{"compound": "rhombohedral Sb2 Sn1 Te4", "space_group": "R-3m", "system": "Li substituting for Sn, sublattice concentration 1/4", "method": "rMS-RPBEl", "remark": "doubtful: it includes the strain energy of another functional's geometry", "substitution energy E_sub [eV]": -0.93}
{"compound": "monoclinic B2 Co1 Gd1", "space_group": "Cc", "method": "DFT-PBEsol", "calculated density [g/cm³]": 7.415, "mean distance to the closest neighbouring atom [Å]": 1.987, "lattice parameter along the a axis [Å]": 5.444, "lattice constant b [Å]": 5.460, "lattice constant c [Å]": 7.261, "cell angle beta (conventional cell) [degrees]": 99.23}
{"compound": "orthorhombic Ir5 La2 Ni5", "space_group": "Pmmm", "method": "DFT-PBEsol", "mean density of states in a window of roughly ±0.4 eV centred on EF [states/eV per atom]": 0.953}
{"compound": "trigonal C3 Hf2 Nb1", "space_group": "P-3m1", "method": "TM", "mean density of states in a window of roughly ±0.4 eV centred on EF [states/eV per atom]": 0.247}
{"compound": "tetragonal MgF₂", "method": "DFT-HSE06", "polycrystalline shear modulus in the Voigt-Reuss-Hill approximation [GPa]": 54.18, "VRH Young's modulus [GPa]": 137.8, "C11 [GPa]": 138.9, "C12 [GPa]": 87.76, "C13 [GPa]": 62.95, "C33 [GPa]": 204.8, "measured": "shear modulus = 53.9 GPa, Young's modulus = 110 GPa, C11 = 137 GPa (tetragonal, single crystal, 298 K), C12 = 89.5 GPa (sellaite, single crystal), C13 = 62 GPa (single crystal), C33 = 201 GPa (single crystal)"}
{"compound": "tetragonal In1 Mg2 Sn1 Sr1", "space_group": "I4mm", "system": "La substituting for Sr, sublattice concentration 1/9", "method": "DFT-PBEsol", "substitution energy E_sub [eV]": 0.00}
{"compound": "tetragonal B2 C2 Y1", "space_group": "I4/mcm", "system": "(101) surface plane, 12.7 Å thin film", "method": "DFT-PBEsol", "mean density of states in a window of roughly ±0.2 eV centred on EF [states/eV per atom]": 0.157}
{"compound": "cubic Ir4 Li1 Na3 Sn4 Ti4", "space_group": "P-43m", "method": "MACE-MPA-0 (machine-learned potential)", "bulk modulus [GPa]": 133}
{"compound": "tetragonal As1 Ca1 Li1", "space_group": "P4/nmm", "system": "(100) surface plane, 10.5 Å thin film", "method": "MACE-MPA-0+D3(BJ) (machine-learned potential)", "surface energy γ [J/m2]": 1.21}
{"compound": "Ta2RuSi2", "space_group": "C2/m", "method": "DFT (LDA)", "mean density of states in a window of roughly ±0.2 eV centred on EF [states/eV per atom]": 0.413}
{"compound": "Ir5ZnAl4", "space_group": "P4/mmm", "system": "(110) surface, 8.4 Å film", "method": "r2SCAN+D3(BJ)", "mean density of states in a window of roughly ±0.2 eV centred on EF [states/eV per atom]": 0.480}
{"compound": "orthorhombic Ag1 Nb1 Se3", "space_group": "Cmcm", "system": "(100) surface plane, 3.5 Å thin film", "method": "GAM", "IP [eV]": 5.66}
{"compound": "trigonal Al1 As2 B3 P2", "space_group": "P3m1", "system": "(11-20) surface plane, 6.7 Å thin film", "method": "MACE-MPA-0 (machine-learned potential)", "surface energy γ [J/m2]": 0.65}
{"compound": "monoclinic Cr1 O5 P1", "space_group": "Cc", "method": "DFT-HSE06", "lattice parameter along the a axis [Å]": 7.180, "lattice constant b [Å]": 6.929, "lattice constant c [Å]": 7.342}
{"compound": "tetragonal Mn1 Nb2 Si2", "space_group": "P4/mbm", "system": "Sb substituting for Si, sublattice concentration 1/12", "method": "DFT-PBEsol", "remark": "not the ground state", "substitution energy E_sub [eV]": 2.39}
{"compound": "rhombohedral Cl2 Cs1 Tl1", "space_group": "R3m", "method": "DFT-PBEsol", "bulk modulus [GPa]": 18}
{"compound": "tetragonal Ni5 Pd1 Se8", "space_group": "I-4m2", "system": "neutral Ni-site vacancy (4-fold site), 28 atoms/cell", "method": "DFT-r2SCAN", "mean outward NN displacement Δr around the defect [Å]": 0.090, "largest displacement magnitude among host-lattice atoms [Å]": 0.092}
{"compound": "Ca2Ni4ZnP3", "space_group": "P-4m2", "system": "neutral Ca vacancy, 30-atom cell", "method": "rev-vdW-DF2", "mean density of states in a window of roughly ±0.4 eV centred on EF [states/eV per atom]": 0.539}
{"compound": "orthorhombic Hf1 S4 Sn1", "space_group": "Pmc2₁", "system": "nanosheet, 1-layer slab", "method": "r2SCAN+D3(BJ)", "energy of cleavage [J/m2]": 0.29}
{"compound": "hexagonal Ag1 In3", "space_group": "P-6m2", "system": "(11-20) surface plane, 9.7 Å thin film", "method": "PBEsol+D3(BJ)", "remark": "doubtful: it includes the strain energy of another functional's geometry", "surface energy γ [J/m2]": 0.78}
{"compound": "zinc-blende BePo", "space_group": "F-43m", "system": "neutral H interstitial, 32-atom cell", "method": "r2SCAN+D3(BJ)-ATM", "total spin moment per cell [Bohr magnetons]": 1, "highest spin moment of any atom [Bohr magnetons]": 0.576}
{"compound": "monoclinic Co1 Hf3 Si3", "space_group": "C2/m", "system": "Ge substituting for Si (next to 3 Co, 5 Hf and 1 Si), sublattice concentration 1/18", "method": "DFT-HSE06", "mean density of states in a window of roughly ±0.4 eV centred on EF [states/eV per atom]": 0.350}
{"compound": "orthorhombic C1 Mg1 N2", "space_group": "Pnma", "system": "(010) surface plane, 8.1 Å thin film", "method": "DFT-PBEsol", "surface energy γ [J/m2]": 0.77}
{"compound": "orthorhombic Ag7 Ga2 Zn2", "space_group": "Imm2", "method": "DFT-HSE06", "theoretical VBM–CBM gap [eV]": 0.00}
{"compound": "tetragonal Ag1 Cl3 Cs1", "space_group": "I4/mmm", "system": "Ba substituting for Cs, sublattice concentration 1/6", "method": "r2SCAN+SOC", "mean density of states in a window of roughly ±0.4 eV centred on EF [states/eV per atom]": 0.255}
{"compound": "orthorhombic Rh2 Ta1", "space_group": "Cmmm", "system": "(100) surface plane, 3.9 Å thin film", "method": "DFT-PBEsol", "theoretical VBM–CBM gap [eV]": 0.00}
{"compound": "triclinic As3 Ba2 P1 Sb2", "space_group": "P1", "method": "DFT-PBEsol", "average volume per atom [A^3/atom]": 28.1}
{"compound": "monoclinic Hf2 S7 Se3 Zr3", "space_group": "Cm", "system": "nanosheet, 1-layer slab", "method": "rev-vdW-DF2", "remark": "doubtful: it includes the strain energy of another functional's geometry", "heat of formation [eV/atom]": -1.57}
{"compound": "rhombohedral O6 Sb1 Sc1 Zn2", "space_group": "R3", "system": "neutral Sc-site vacancy, 40 atoms/cell", "method": "SOGGA", "total spin moment per cell [Bohr magnetons]": 3.001, "highest spin moment of any atom [Bohr magnetons]": 0.235}
{"compound": "orthorhombic Cu1 Sr2", "space_group": "Pnma", "method": "DFT-PBEsol", "lowest ω_opt(Γ) (< 0 if imaginary) [cm^-1]": 22.78}
{"compound": "tetragonal Hf2 N4 Nb1 Zr1", "space_group": "I-4m2", "system": "(100) surface plane, 11.2 Å thin film", "method": "r2SCAN+SOC", "mean density of states in a window of roughly ±0.2 eV centred on EF [states/eV per atom]": 0.342}
{"compound": "tetragonal Cd3 Se4 Sn1", "space_group": "I-42m", "system": "Ga substituting for Sn, sublattice concentration 1/4", "method": "DFT-r2SCAN", "lattice parameter along the a axis [Å]": 6.250, "lattice constant c [Å]": 12.44, "mean dopant–neighbour distance over the 4 closest atoms [Å]": 2.574, "volume change per atom [%]": -2.129}